formula	space group	case	theory	result
vanadium antimonate (VSbO$_4$)	I4$_1$md, tetragonal	(101) slab	r²SCAN	surface formation energy 0.75 J/m2
lithium trititanate (Li$_2$Ti$_3$O$_7$)	P2$_1$/m, monoclinic	-	G0W0 from r2SCAN	calculated minimum direct gap minus fundamental gap from G0W0, excluding exciton binding 0.06 eV